DFT results

- B2 RuAl (Pm-3m), Pb substituting for Ru, 1 in 16: optB88-vdW (remark: doubtful: it includes the strain energy of another functional's geometry) energy of substitution 2.43 eV
- MoPtNi4 (F-43m, no. 216), Zn_{Ni} defect, 1 out of 16: DFT (r2SCAN) energy of substitution -0.10 eV
- CoPtCu2 (P4mm, no. 99), Ir_{Pt} defect, 1 out of 8: DFT-PBEsol energy of substitution 0.53 eV
- Ni7Au2 (P-31m, no. 162), Pt_{Ni} defect (next to 6 Au and 6 Ni), 1 out of 21: DFT (r2SCAN) energy of substitution 0.03 eV
- HfWCr4 (F-43m, no. 216), Mn_{Cr} defect, 1 out of 16: MACE-MPA-0 (machine-learned potential) energy of substitution -0.20 eV
- FeIrO4 (I4_1md, no. 109), Mn_{Fe} defect, 1 out of 4: DFT (r2SCAN) (remark: doubtful: the cells may be in different spin or electronic states, so their differences needn't come from the stated change) energy of substitution -1.71 eV
- Zr4CuAs (P4/mcc), Pd substituting for Cu, 1 in 4: SevenNet-l3i5 (machine-learned potential) energy of substitution -1.02 eV
- ScBi3Sb2Te9 (P3m1, no. 156), Pb_{Bi} defect (site 3 of 3), 1 out of 9: vdW-DF3-opt2 (remark: doubtful: it includes the strain energy of another functional's geometry) energy of substitution -0.13 eV
- Ru3AuAl4 (Pmmm, no. 47), Pd_{Ru} defect (14-fold site), 1 out of 12: r2SCAN+rVV10 energy of substitution -0.07 eV
- ordered Sn0.5Ge0.0625Si0.4375 (P-4, no. 81), In_{Sn} defect (site 2 of 4), 1 out of 16: PET-OMAD-S (machine-learned potential) energy of substitution 0.26 eV
- ZrAuGaSn (Pmmm, no. 47), Tl_{Ga} defect, 1 out of 8: DFT (r2SCAN) energy of substitution 0.91 eV
- hexagonal tricopper phosphide, Sb_{P} defect, 1 out of 6: DFT (r2SCAN) energy of substitution 1.20 eV
- NbTi3O8 (Cm, no. 8), N_{O} defect (site 3 of 8), 1 out of 24: hybrid DFT (HSE06) (remark: doubtful: it includes the strain energy of another functional's geometry) energy of substitution 2.32 eV
- stannite-type CZSiS, Te_{S} defect, 1 out of 16: DFT-PBEsol energy of substitution 1.41 eV
- D03-ordered triiron aluminide, As_{Fe} defect (next to 8 Fe), 1 out of 24: DFT (r2SCAN) (remark: doubtful) energy of substitution 0.73 eV
- AlB2-type yttrium disilicide, Mg_{Y} defect, 1 out of 8: DFT-PBEsol energy of substitution 2.63 eV
- Na2AcSbTe4 (P2/m, no. 10), P_{Te} defect (next to 2 Ac, 3 Na and 1 Sb), 1 out of 16: SCAN+rVV10 (remark: doubtful: it includes the strain energy of another functional's geometry) energy of substitution 1.90 eV
- Cu3Sn (P6_3/mmc, no. 194), Mo_{Sn} defect, 1 out of 6: rMS-RPBEl (remark: doubtful: it includes the strain energy of another functional's geometry) energy of substitution 2.28 eV
- Ag5Pb2O6 (P-31m), Bi substituting for Ag (3-fold site), 1 in 10: DFT (LDA) (remark: doubtful: it includes the strain energy of another functional's geometry) energy of substitution 0.29 eV
- MgTiIrGa (F-43m, no. 216), Nb_{Ti} defect, 1 out of 16: hybrid DFT (HSE06) (remark: doubtful: it includes the strain energy of another functional's geometry) energy of substitution 1.76 eV
- InClBr2 (P1), Se substituting for Cl (site 2 of 2), 1 in 8: r2SCAN+D4 (remark: doubtful: it includes the strain energy of another functional's geometry) energy of substitution 2.37 eV
- Ni4AuAl3 (P4/mmm), In substituting for Al (site 1 of 3), 1 in 12: DFT (r2SCAN) energy of substitution 1.79 eV
- Zr2TiMo3N6 (P312, no. 149), O_{N} defect, 1 out of 18: DFT-PBEsol energy of substitution -1.65 eV
- cinnabar mercury(II) telluride, Ca_{Hg} defect, 1 out of 12: DFT (r2SCAN) energy of substitution -2.80 eV